We ran r²SCAN+rVV10 on Ra2SnCl6 in P31m and found that its volume is 29.2 Å³/atom.

When BaBeO2 in I-42d is calculated with DFT-HSE06, the calculated band gap is 5.11 eV.

We ran DFT-r2SCAN on P2Pd in Pnma, #62 and found that its formation energy is -0.43 eV/atom.

We ran DFT-PBE on Na2AgAs in Cmcm and found that its magnetic moment is 0.00 μB/atom.

When MnO6Sr2Tc in I4/mmm, #139 is calculated with r²SCAN+U, the formation energy is -2.51 eV/atom.

When LuO6SbSr2 in I4/m, #87 is calculated with DFT-r2SCAN, the calculated least direct gap is 4.62 eV.

Experimentally, TeZn (F-43m) has a formation enthalpy of -28.1 kcal/mol, or -0.609 eV/atom (298 K). We ran DFT-PBE on TeZn in C2/c, #15 and found that its formation energy is -0.28 eV/atom.

When InK2Pt2 in C2/m, #12 is calculated with DFT-r2SCAN, the magnetic moment is 0.00 μB/atom.

We ran DFT-PBE on ordered Cs0.5Rb0.5 in Fm-3m, #225 and found that its magnetic moment is 0.00 μB/atom.

When AgCl4Cs2 in P4/mmm, #123 is calculated with DFT-HSE06, the volume is 40.0 Å³/atom.

When CrO3Rh in R3c, #161 is calculated with DFT-PBE, the largest atomic moment is 2.32 μB, the magnetisation is 0.68 T and the lead of parallel spins over the best other order is 7 meV per magnetic atom.

We ran r²SCANh on AlC4NSi4 in I-4, #82 and found that its formation energy is -0.44 eV/atom.